Within HSE06, CsZn4Bi2As [P4/mmm] (remark: doubtful: it includes the strain energy of another functional's geometry) is found to have a heat of formation of -0.19 eV per atom.